Simulation summary

Crystal; Space group; Case; Functional; Remark; Electron effective mass [m₀]
natroxalate (NaCO2); -; under uniaxial strain of -1% in the [010] direction; PBEsol; -; 3.33
KLaSn2O6; P4/mmm; +1% uniaxial strain along [001]; PBEsol; -; 0.20
GeSi3O8; #5; -; PBEsol; -; 0.60
HfPI; #156; -; PBE+D3(BJ); doubtful; 0.52
LuGaO3; #194; -; r2SCAN; -; 0.34
MoSeS; #164; (0001) biaxial strain, ε = +0.8%; LDA; -; 0.58
BaSrSnTiO6; Pmm2; -; PW91; -; 0.53
Cd6ZnS7; #119; -; LDA; -; 0.11